Simulation summary

Within PBE0-D3(BJ)//ωB97X-D3(BJ), the reaction PH2F(g) + e⁻ → PH2(g) + F⁻(g) (remark: not checked against measurements) is found to have a thermochemical threshold energy at 0 K of 1.36 eV.
A F–N defect pair (F(O)–N(i)) in monoclinic hafnium oxide (P2_1/c) (charge +1, spin 1/2, on the O site with 3 Hf at a mean 2.08 Å, about C1 symmetry, nucleus: O with 3 Hf at 2.04 to 2.14 Å, 2.5 Å from the atom with the most spin) was studied in HSE06 (remark: this charge is never the stable one), where its principal ¹⁷O hyperfine value (smallest in size) equals -6.01 MHz, its principal ¹⁷O hyperfine value (middle in size) equals -6.25 MHz, its principal ¹⁷O hyperfine value (largest in size) equals -33.5 MHz and its core-polarization part of the isotropic ¹⁷O hyperfine coupling equals 7.42 MHz.
the surface reaction BF(ads) → B(ads) + F(ads) on Ir(211) was studied in harmonic transition-state theory on r²SCAN+rVV10//rev-vdW-DF2 (remark: the same calculation in rev-vdW-DF2 missed its lab check on barriers; the barrier may be too low, as DFT didn't follow the whole path), where its log10 of the forward rate constant in s⁻¹ (200 °C) equals -4.7, its log10 of the forward rate constant in s⁻¹ (300 °C) equals -1.7, its log10 of the forward rate constant in s⁻¹ (400 °C) equals 0.4 and its log10 of the backward rate constant in s⁻¹ (300 °C, per site at unit coverages) equals 5.5.
the transition state for gas-phase oxidative addition of CH3OH to CuCl to give CuH(CH3O)Cl (on the triplet surface) was studied in ωB97X-D3(BJ), where its O-H distance (breaking bond) equals 1.34 Å, its O-H Mayer bond order (breaking bond) equals 0.33, its Cu-O distance (forming bond) equals 1.91 Å, its Cu-O Mayer bond order (forming bond) equals 0.58, its Cu-H distance (forming bond) equals 1.75 Å and its Cu-H Mayer bond order (forming bond) equals 0.59.
Within r2SCAN, the migration of a substitutional Ru impurity atom into a neighboring V_Mo in molybdenum (Mo) (Im-3m) (2.73 Å hop along (0.5, 0.5, 0.5) in fractional coordinates) (remark: not checked against measurements) is found to have an energy barrier of 1.14 eV.
Within PBE0-D3(BJ)//ωB97X-D3(BJ), a ligand-exchange intermediate for Rh(CH2CHCH2)3(g) + AlH(CH3)2(g) → RhH(CH2CHCH2)2(g) + Al(CH2CHCH2)(CH3)2(g) (2S+1 = 1, both reactant-side and product-side bonds present) (remark: not checked against measurements) is found to have an enthalpy at 298 K relative to the separated reactants of -100.4 kJ/mol.
Within LAK on r²SCAN geometries, an O atom (bonded to 2 In and 2 Zn at 1.91 to 2.26 Å) in amorphous InGaZnO4 quenched at 3 K/ps (pristine, quenched model 8) (remark: such values missed their lab check; a learned potential made the glass) is found to have a quadrupole coupling C_Q of ¹⁷O of -1.76 MHz.
gaseous MoF5(NH2) was studied in PBE0-D3(BJ), where its dipole moment equals 3.95 D, its HOMO energy equals -9.61 eV, its calculated HOMO-LUMO gap equals 5.01 eV, its zero-point energy equals 101.9 kJ/mol, its standard entropy at 298 K equals 379 J/(mol K) and its harmonic wavenumber of the strongest infrared band equals 727 cm-1.
a free-standing (100) film of 8 cation layers cut from tetragonal (P42/nmc) ZrO2 (indexed on a 3.6 × 3.6 × 5.2 Å cell, with 3 × (O added as a peroxide) on each face per 37 Å² cell) was studied in one-shot HSE06 on r²SCAN+rVV10 orbitals and geometries (remark: not checked against measurements; it may have no barrier to the lower form; rough, as the bare film leaves this phase; only metastable), where its energy change from the bare film (per O added as a peroxide, taking up O2, negative if favorable) equals 0.887 eV.
ZrO2:(La,W) in the polar Pca2₁ phase, on 6.25% and 3.12% of cation sites respectively (zero stress, single Zr29La2WO64 SQS, single domain, axis 1 ∥ long axis, axis 3 ∥ P (fluorite reference)) was studied in PBEsol (remark: not checked against measurements), where its piezoelectric constant e33 equals -1.80 C/m², its piezoelectric constant e31 equals -1.97 C/m², its piezoelectric constant e32 equals -1.81 C/m², its piezoelectric constant e15 equals -0.28 C/m² and its piezoelectric constant e24 equals 0.76 C/m².
The step along [011] on the Al-terminated (100) surface of ruthenium aluminide (RuAl) (Pm-3m) (unreconstructed, one layer high, from the vicinal (2 -1 1) surface with terraces 4.2 Å wide, third lowest-energy edge termination in PBEsol at midway chemical potentials, whose least coordinated atom is Ru with 8 neighbours, with 1 fewer Al atom per period than the crystal and its terraces would have, for the Ru atom with 8 neighbours within 3.09 Å) was studied in PBEsol, where its outward displacement from the bulk site (normal to the vicinal surface) equals -0.13 Å, its mean change in its bond lengths from the bulk equals -2.1 % and its centre of its occupied d states (relative to the Fermi level) equals -1.72 eV.
Within ωB97M-V/SMD//B3LYP-D4, the intermediate species in Si–O bond rupture via F⁻ attack on Si(OH)3-OSi(OH)F2 (a molecular model of SiO2) in aqueous medium (3 further explicit waters, etchant at 1 mol/L, associative path; at this point: adduct) is found to have a Si-O Wiberg bond order (bond to the leaving group) of 0.52, an intrinsic atomic orbital charge on the central Si of 1.91 e, an intrinsic atomic orbital charge on the leaving O of -1.04 e and a Si-F Wiberg bond order (new bond) of 0.47.
An In atom (bonded to 6 O; 2.67 Å from the defect) at interstitial H (charge +1; as a hydroxyl; nearest metals Zn at 2.5 Å, In at 2.7 Å, In at 2.7 Å, In at 2.7 Å and Zn at 2.9 Å) in amorphous oxide with a metal composition of In:Ga:Zn = 2:1:3 was studied in r2SCAN (remark: not checked against measurements; a learned potential made the glass; includes a lasting rearrangement of the glass; without the cell's charged background, about 0.2 eV higher per unit of positive charge; with the core hole its sign may differ), where its initial-state In 1s binding-energy shift (relative to its element's mean in the defect-free film) equals -0.20 eV and its initial-state In 1s binding-energy shift (relative to the same atom without the defect) equals 0.04 eV.
The reaction Al* + CO(g) → Al(CO)* at the added Al atom (originally bonded to 5 F) on α-AlF3(01-12) plus one AlF3 unit (A = 1.92 nm² per surface cell) was studied in r²SCAN+rVV10 (remark: not checked against measurements; a state may be metastable), where its reaction energy of the ligand's uptake equals 0.08 eV.
Within HSE06 (relaxed in HSE06), a-InGaZnO (In:Ga:Zn = 1:4:1) with one O atom replaced by F (O site, originally CN = 3 with r(O–Ga) = 1.83, 1.92, 2.15 Å) (remark: a learned potential made the glass; not checked against measurements; one site in one model) is found to have a reaction energy of filling the O vacancy (negative if favourable) (from ½F2, charge 0 when empty and +1 when filled, Fermi level at the conduction band minimum) of -3.99 eV and a reaction energy of filling the O vacancy (negative if favourable) (from ½F2, charge +2 when empty and +1 when filled, Fermi level at the conduction band minimum) of -4.35 eV.
the reaction CHOH* → HCO* + H* on Si-terminated CoSi2(111) was studied in r²SCAN+rVV10//rev-vdW-DF2 (remark: the same calculation in rev-vdW-DF2 missed its lab check), where its activation barrier from the adsorbed reactant equals 0.74 eV.
Within r²SCAN-D4//ωB97X-D3(BJ), gaseous Mo(allyl)(CO)2 (name: (allyl)dicarbonylmolybdenum) (remark: not checked against measurements) is found to have an anion vertical detachment energy of 2.12 eV.
Within r²SCAN on r²SCAN+rVV10 geometries, a surface O atom (bonded to H and Si, and to Al of the adsorbate; donating an H bond to Cl; 0.2 Å above the adsorbate-free surface's top heavy atom; one of 2 alike) beside reacted Al2Cl6 (split into 2 × AlCl3 (on O)) on (101) face of alpha-cristobalite SiO2 carrying 4.9 hydroxyls per square nanometre as single silanols (at a coverage of 0.61/nm²) (remark: other products may be lower) is found to have a Bader charge of O (ground state) of -1.58 e, a Bader charge of O (with the core hole, counting its charge) of -0.95 e and a range of the initial-state O 1s shifts over the like atoms (highest less lowest) of 0.26 eV.
Within B2GP-PLYP-D3(BJ)//ωB97X-D3(BJ), gaseous Ir(CO)(N2)⁺ (triplet, cation of: carbonyl(dinitrogen)iridium) (remark: the singlet is spin-contaminated, so the true gap is probably about twice this) is found to have an electronic energy of the singlet relative to the triplet of 0.25 eV.
CH3C(O)CHCHCHC(ads) → CH3C(O)CHCCHC(ads) + H(ads) on the Ru(0001) surface was studied in r²SCAN+rVV10//rev-vdW-DF2 (remark: the same calculation in rev-vdW-DF2 missed its lab check), where its activation barrier from the adsorbed reactant equals 0.32 eV.
The initial uptake of bis(cyclopentadienyl)dimethylhafnium after the inhibitor bis(dimethylamino)dimethylsilane (100 Pa; a layer with a one-molecule gap in each cell wherever it stays) on bare W(110) versus amorphous Si3N4 with 4.3 NH2 and 4.3 NH per nm² (precursor at 10 Pa) was studied in transition-state theory on rev-vdW-DF2//r²SCAN+rVV10 (no better than guessing on published processes) (remark: this method missed its lab check on sticking probabilities; first steps on ideal surfaces, not a film's selectivity; one patch of a glass that a learned potential made; the limits are for a further step that takes 1 s or no time; the slab has a lower form; this approach missed its lab check on selectivity; uptake on W(110) is rough), where its lower limit of log10 of the uptake rate on W(110) over that on Si3N4 (250 °C) equals 0.5, its lower limit of log10 of the uptake rate on W(110) over that on Si3N4 (350 °C) equals -1.8, its upper limit of log10 of the uptake rate on W(110) over that on Si3N4 (250 °C) equals 9.0 and its upper limit of log10 of the uptake rate on W(110) over that on Si3N4 (350 °C) equals 8.7.
Within r²SCAN+rVV10, wurtzite AlN with B on 16.7% of the cation sites ((0001) film at -2% biaxial strain, one quasi-random Al40B8N48 cell) (remark: this method missed its lab check; linear only in small strains; functionals disagree widely) is found to have an electromechanical coupling kt² of 2.0 %.
Within transition-state theory on rev-vdW-DF2//r²SCAN+rVV10, the etch step (*Ge)2(*SiH)GeH + NF2(g) → (*Ge)2(*SiH)Ge• + NHF2(g) (NF2• taking H) on (2×1)-reconstructed Si0.5Ge0.5(100) surface with each dimer atom terminated by one hydrogen atom (1.22 nm² slab model) (remark: r2SCAN+rVV10 missed its lab check on barriers; one random arrangement of the alloy; semilocal DFT tends to lower or remove radicals' barriers) is found to have a log10 of the rate of crossing the barrier in s⁻¹ (from the gas at 1 Torr, per free site, 25 °C) of 2.4, a log10 of the rate of crossing the barrier in s⁻¹ (from the gas at 1 Torr, per free site, 250 °C) of 2.5, a log10 of the rate of crossing the barrier in s⁻¹ (from the gas at 1 Torr, per free site, 600 °C) of 2.7 and a log10 of the rate constant of crossing the barrier in s⁻¹ (from the adsorbed state, 25 °C) of 11.0.
O trapped at a vacancy of Ni in Ni2Si (Pnma) (the lowest of the inequivalent Ni sites, O next to 2 Si and 2 Ni) was studied in r2SCAN, where its vibrational energy ħω of O in the fixed host (lowest of three modes) equals 29 meV, its vibrational energy ħω of O in the fixed host (middle of three modes) equals 34 meV and its vibrational energy ħω of O in the fixed host (highest of three modes) equals 86 meV.